Simulation summary

Task: estimate the DD-r²SCANH+SOC result for Mg2O7SrTi2 (Imm2).
Answer: calculated VBM–CBM gap 4.54 eV

Q: What does HISS give for Al3Mo2 (C2/m)?
A: The calculated VBM–CBM gap is 0.00 eV.